First-principles data

r²SCAN gives Co2GaGe in P4/mmm, No. 123 a quadrupole coupling size (Ga) of 8.18 MHz, a highest NQR line (Ga) of 4.09 MHz, a field gradient Vzz (Ge) of 2.09 ×10²¹ V/m², a field gradient's asymmetry (Ge) of 0.00, a quadrupole coupling size (Ge) of 9.91 MHz and a highest NQR line (Ge) of 1.65 MHz. r2SCAN+rVV10 gives Ac2PuRb3Se6 in C2/m, No. 12 an electron density of states mass of 11 m_e, an effective density of conduction states at 300 K of 9.3e+20 per cm³, a distance to the next conduction band of its spin of 0.00 eV, a distance to the conduction bottom of the other spin of 0.81 eV, a hole density of states mass of 15 m_e and an effective density of valence states at 300 K of 1.5e+21 per cm³.